Simulation summary

With HSE12, we obtain for the (11-20) surface of SmTlS2 (R-3m) (4.1 Å film) a maximum local spin moment of 5.025 μ_B.
Calculations on CaFe3O4 (#221) with rSCAN yield a maximum local spin moment of 3.667 μ_B.
Calculations on Mn3B2O6 (#58) with MVS (remark: not the ground state) yield a maximum local spin moment of 4.598 μ_B.
With HSE06+D3(BJ), we obtain for In15Ga9Te12AsSe11 (#157) (remark: doubtful: the moment doesn't fit the electron count, so bands are partly filled on this k-mesh) a maximum local spin moment of 0.139 μ_B.
With HSE06, we obtain for the NaMn3O6 (010) surface (#12) (8.4 Å thick layer) a maximum local spin moment of 3.360 μ_B.
With r²SCAN, we obtain for Mg3CoF8 (#12) a maximum local spin moment of 2.769 μ_B.
Calculations on the σ-Ni2P2O7 (010) surface (9.8 Å thick layer) with r²SCAN (remark: not the ground state) yield a maximum local spin moment of 1.728 μ_B.
With r2SCAN+D3(BJ)-ATM, we obtain for the Cs2VF4 (001) surface (#139) (14.6 Å thick layer) (remark: not the ground state) a maximum local spin moment of 2.409 μ_B.
Calculations on CsCaMnCl6 (#5) with N12 yield a maximum local spin moment of 3.585 μ_B.
With PBEsol, we obtain for CrAl (#62) (remark: doubtful) a maximum local spin moment of 0.216 μ_B.
Calculations on the (010) surface of VO2 (P-1) (10.0 Å film) with HSE06 yield a maximum local spin moment of 1.556 μ_B.
Calculations on the perovskite ErMnO3 (001) surface (5.2 Å thick layer) with PBEsol yield a maximum local spin moment of 2.883 μ_B.